| crystal | case | theory | remark | electron work function [eV] | work-function difference, modified minus unmodified surface [eV] |
|---|---|---|---|---|---|
| Pt(111) slab, initially bare, with I surface coverage of 11.2 atoms per square nanometre | 0.80 nm^2 surface supercell | RPBE//r²SCAN+rVV10 | a rebuilt layer, which a real surface needn't reach; r2SCAN+rVV10 missed its lab check on level shifts; r2SCAN+rVV10's magnetism here may be an artefact | 5.88 | 0.38 |